crystal; symmetry; case; method; remark; result
α-quartz silicon(IV) oxide; -; oxygen monovacancy paired with interstitial hydrogen, charge 0, spin 1/2, about C1 symmetry, nucleus: O with 2 Si at 1.61 to 1.62 Å, 3.36 Å from the atom with the most spin; DFT-HSE06; this charge is never the stable one; "principal ¹⁷O hyperfine value (smallest in size) -9.94 MHz; principal ¹⁷O hyperfine value (middle in size) -9.99 MHz; principal ¹⁷O hyperfine value (largest in size) -16.0 MHz; core-polarization part of the isotropic ¹⁷O hyperfine coupling 1.20 MHz"
amorphous multicomponent oxide with In, Ga and Zn cations in a mole ratio of 1:1:4; -; "In atom (with a share of the trapped electrons; neighbours O at 2.10, 2.33 and 2.34 Å; nearest metal Zn at 3.21 Å; 2.38 Å from the defect) at interstitial H (charge -1; as a hydroxyl; nearest metals In at 2.4 Å, Zn at 2.5 Å, In at 2.6 Å, Zn at 2.6 Å and Ga at 3.5 Å)"; LAK ΔSCF on r2SCAN geometries; "not checked against measurements; a learned potential made the glass; it may ionize in a larger cell; metals trap two of the electrons, and in HSE06 such forms are almost never as stable as charge +1; without the cell's charged background, about 0.2 eV higher per unit of positive charge"; core-level In 3d binding-energy shift (relative to its element's mean in the defect-free film) -0.74 eV
substitutional S at the Al site of the Σ5 (310)[001] symmetric tilt grain boundary in CsCl-type RuAl; -; area per solute atom of 0.84 nm²; DFT-PBEsol; not checked against measurements; Rice-Wang change in the work of separation per solute atom (negative if embrittling) (solute at its most stable site on either fracture surface) -0.86 eV
gas-phase reaction V(NH2)4 → V(NH2)3 + NH2; -; -; PBE0-D3(BJ); -; "V-N distance to the leaving ligand in the reactant 1.847 Å; total Wiberg-Mayer bond order to the leaving ligand 1.02; relaxed force constant of the bond that breaks 335 N/m; Bader charge on the leaving ligand in the reactant -0.51 e; electronic dissociation energy to unrelaxed fragments 350 kJ/mol"
the gas-phase reaction SiCl(OMe)3 → Si(OMe)3 + Cl; -; -; a collision-limit estimate on PBE0-D3(BJ); not checked against measurements; "log10 of an upper bound on the high-pressure rate constant in s⁻¹ (200 °C) -36.8; log10 of an upper bound on the high-pressure rate constant in s⁻¹ (300 °C) -27.4; log10 of an upper bound on the high-pressure rate constant in s⁻¹ (400 °C) -20.7"
gaseous YCl2Br; -; name: bromodichloroyttrium; ωB97M-V without VV10//ωB97X-D3(BJ); -; dipole moment 0.06 D
intermediate in the aqueous cleavage of the Si-O bond of Si(CH2Cl)(OH)2-OSiH3 (a cluster model of a low-k film or a silane's monolayer) by H3PO4; -; "3 further explicit waters, etchant at 1 mol/L, associative path; at this point: adduct"; B3LYP-D4/C-PCM; -; Si-O distance (bond to the leaving group) 1.658 Å
zinc-blende gallium monoarsenide; F4̄3m, #216; nickel at the gallium position, spin magnetic moments of 2 and 1 μB in charge states -1 and -2, respectively; HSE06 + one-dimensional multiphonon theory; "other routes probably dominate; such values missed their lab check badly, and real capture can be far faster"; "direct multiphonon capture cross-section at 300 K (electron capture at charge -1) 5.6e-20 cm²; direct multiphonon capture cross-section at 150 K (electron capture at charge -1) 5.8e-20 cm²; direct multiphonon capture cross-section at 450 K (electron capture at charge -1) 5e-20 cm²; direct multiphonon capture coefficient at 300 K (electron capture at charge -1) 2.7e-12 cm³/s; activation energy of the capture cross-section near 300 K (electron capture at charge -1) -0.01 eV"